Simulation summary

Formula; System; Method; Remark; Result
adsorbed Al(C2H5)F2 on Al/Ir-terminated IrAl(110); -; r²SCAN+rVV10//rev-vdW-DF2; the same calculation in rev-vdW-DF2 missed its lab check; "ΔE_ads (negative for stable adsorption) -2.40 eV; ΔE_form (ref. Al(s), CH4(g), HF(g), H2(g)) -3.52 eV"
O2 on fluorinated r-SnO2(110) with terminal and bridging F densities of 4.7 and 4.7 nm⁻²; 0.78 intact molecules per nm²; rev-vdW-DF2//r²SCAN+rVV10; "not checked against measurements; the gap nearly closes, so it's sensitive to the cell and method; depends on the slab's thickness"; binding energy to the surface (negative if bound) -0.15 eV
tricarbonyl(1,3-cyclohexadiene)ruthenium adsorbed on Ru(0001), with a full layer of H in fcc hollows; 0.99 intact molecules per nm²; r²SCAN+rVV10; not checked against measurements; binding energy to the surface (negative if bound) -0.68 eV
Nb(NMe2)5 adsorbed on α-cristobalite SiO2(101) with 4.9 single silanols per nm²; coverage 0.61 per nm², intact; RPBE-D3//r²SCAN+rVV10; the same calculation in r2SCAN+rVV10 missed its lab check; binding energy to the surface (negative if bound) -0.85 eV